Simulation summary

Compound, Space group, System, Functional, Remark, Surface formation energy [J/m2], observed
ReW₄(0001) surface, "R3̄m, #166", 4.5 Å thin film, MACE-MPA-0 (machine-learned potential), -, 3.64, -
Nb, Im-3m, "(111) surface, 17.9 Å film", PBE, doubtful: it includes the strain energy of another functional's geometry, 2.44, "Nb (Im-3m): mean surface energy 2.1 J/m² (high temperature, near melting point)"
ordered Mg₀.₈Cd₀.₂O(010) surface, "Immm, #71", 6.5 Å thin film, LDA, -, 0.95, -
Mo₂W(0001) surface, "P3̄m1, #164", 5.4 Å thin film, LDA, doubtful: it includes the strain energy of another functional's geometry, 3.53, -
PdSi₂Ti(010) surface, "Pmn2₁, #31", 5.7 Å thin film, r²SCAN, doubtful: it includes the strain energy of another functional's geometry, 0.78, -
BNbSiZr(112̄0) surface, "R3m, #160", 5.1 Å thin film, RPBE, doubtful: it includes the strain energy of another functional's geometry, 2.14, -
ordered AgCl₀.₅Br₀.₅(112̄0) surface, "R3̄m, #166", 6.1 Å thin film, PBE, -, 0.28, -
O₂Ti(001) surface, "Pnma, #62", 4.5 Å thin film, MACE-MPA-0 (machine-learned potential), doubtful, 0.86, "O2Ti (rutile, P42/mnm): mean surface energy 2.2 J/m² (anhydrous surface)"
sphalerite SeZn(110) surface, -, 17.9 Å thin film, PBE, doubtful: it includes the strain energy of another functional's geometry, 0.38, "surface energy 0.6 J/m² ((110) face, fracture energy, fracture experiments)"
rocksalt NZr(001) surface, "Fm3̄m, #225", 11.4 Å thin film, rVV10, doubtful: it includes the strain energy of another functional's geometry, 1.61, -
CoFe(100) surface, "C2/m, #12", 8.5 Å thin film, MEAM (force field), -, 2.42, -
TaW₂(101̄0) surface, "P3̄m1, #164", 15.8 Å thin film, PBE, -, 3.36, -
PbSSeZn(101̄0) surface, "P6₃mc, #186", 3.4 Å thin film, PBE, -, 0.22, -
N₃NbZr₂(101̄0) surface, "P3̄m1, #164", 5.6 Å thin film, PET-OMat-S (machine-learned potential), -, 2.18, -
GeMoSi(110) surface, "I4mm, #107", 4.6 Å thin film, optB88-vdW, doubtful: it includes the strain energy of another functional's geometry, 1.87, -
stishovite (SiO2), P42/mnm, "(001) surface, 16.2 Å film", PBE+D3(BJ), doubtful: it includes the strain energy of another functional's geometry, 3.04, SiO2 (amorphous): mean surface energy 0.26 J/m² (siloxane (Si-O-Si) surface)
CrO₄Ta(110) surface, "I4₁md, #109", 7.0 Å thin film, r²SCAN, -, 1.47, -
CHf₄N(010) surface, "Cmmm, #65", 3.8 Å thin film, PBE, -, 2.10, -
In(311) surface, "Fm3̄m, #225", 9.7 Å thin film, PET-OMAD-S (machine-learned potential), -, 0.45, In (I4/mmm): mean surface energy 0.63 J/m² (generally measured just below the melting point)
ordered In₀.₄Ga₀.₄Al₀.₂As(010) surface, "Cm, #8", 8.2 Å thin film, PBEsol, -, 0.64, -
O₄SiZr(110) surface, "I4₁/amd, #141", 9.4 Å thin film, r²SCAN, -, 1.42, -
MgCd2O3, P-3m1, "(10-10) surface, 5.6 Å film", PBE, -, 1.13, -
Tc(001) surface, "Fm3̄m, #225", 3.9 Å thin film, PBE, -, 2.85, -
Zr3CN2, P-3m1, "(10-10) surface, 11.3 Å film", LDA, doubtful: it includes the strain energy of another functional's geometry, 3.16, -
ordered TlAl₀.₅In₀.₅Se₂(100) surface, "I4̄2m, #121", 4.0 Å thin film, PBEsol, -, 0.23, -
GeHfO₄(100) surface, "Cmmm, #65", 6.6 Å thin film, WC, doubtful: it includes the strain energy of another functional's geometry, 0.83, -
Al₂AuCu(100) surface, "P2₁/m, #11", 18.6 Å thin film, RPBE, doubtful: it includes the strain energy of another functional's geometry, 1.12, -
TiNbO4, Cmmm, "(100) surface, 16.6 Å film", PBEsol, -, 0.86, -
rock-salt CaO, Fm-3m, "(001) surface, 7.2 Å film", PBE+D3(BJ), -, 1.11, CaO (Fm-3m): mean surface energy 1.31 J/m² (heat of solution)
N₂TaW(100) surface, "Imm2, #44", 5.8 Å thin film, PBE, -, 2.29, -
Ni₃Pd(100) surface, "Pmmn, #59", 8.3 Å thin film, LDA, doubtful: it includes the strain energy of another functional's geometry, 2.42, -
Al₂NbRu(100) surface, "I4̄m2, #119", 7.9 Å thin film, PET-OMAD-S (machine-learned potential), -, 1.93, -